formula	symmetry	functional	CIE L*	color coordinate a*	CIELAB yellow-blue coordinate b*	C*_ab
AuPt3B	R-3m	r2SCAN	79	2	8	9